Simulation summary

When the recoil ejection of SiF3 from the surface of Si0.5Ge0.5(100)(2×1) with one H at each end of every dimer, after taking up 4.9 × 10¹⁴ HF/cm² (SiF3 with 1 Si-Ge bond to the surface given a translational kick straight out along the normal, its Si starting 1.44 Å under the highest atom, in a 1.22 nm² cell at 0 K) is calculated with r²SCAN (remark: Bader's method divides the host's own bonds unreliably), the QTAIM charge of the kicked Si atom prior to the kick is 2.45 e and the average QTAIM charge of the Ge atoms directly bonded to it before the impulse is 0.42 e.